| Formula | Space group | Case | Theory | Remark | Result |
|---|---|---|---|---|---|
| ZrSnSe2Te2 | - | sheet | r2SCAN | doubtful | density of states N(E) averaged over approximately E_F ± 0.2 eV 0.233 states/eV per atom |
| cubic perovskite AlBiO3 | - | at 4 GPa | PBEsol+D3(BJ) | - | computed bandgap 1.7 eV |
| C49 TiSi2 | Cmcm | - | PBE | doubtful: the average over energy may be far from the value at the Fermi level itself, and can even change the other way | density of states N(E) averaged over approximately E_F ± 0.2 eV 0.263 states/eV per atom |
| PbCdH4 | P4/mmm | at 8 GPa | PBEsol | - | density of states N(E) averaged over approximately E_F ± 0.2 eV 0.096 states/eV per atom |